Simulation summary

* Rb4TiPtBr12 (P-3m1), +1.6% biaxial strain in the (0001) plane, other dimensions held: DFT-PBEsol (remark: doubtful) hole eff. mass (directional harmonic avg.) 1.369 m₀
* orthorhombic intermetallic CoPtNi2 (Pmmm): r2SCAN+rVV10 total magnetic moment per atom 0.96 Bohr magnetons per atom